DFT results

| formula | symmetry | system | method | remark | result |
|---|---|---|---|---|---|
| c-BN | - | arsenic-for-boron substitution (As_B), 1 in 27 | WC | doubtful: it includes the strain energy of another functional's geometry | substitution energy 12.90 eV |
| Ni3Fe2Pt | P1, no. 1 | - | DFT (r2SCAN) | - | lattice constant a 3.608 Å; lattice constant b 4.460 Å; lattice constant c 5.167 Å; density 11.21 g/cm³; mean distance to the nearest neighbour 2.495 Å; mean distance from Pt to its 12 nearest neighbours 2.587 Å |